DFT results

| formula | space group | method | saturation magnetisation μ_0M_s [T] |
|---|---|---|---|
| triclinic Cd$_{2}$Co$_{3}$O$_{8}$ | P$\bar{1}$ | r2SCAN+U | 0.083 |
| monoclinic HgTi$_{2}$Br$_{6}$ | C2/m | r2SCAN+U+rVV10 | 0.073 |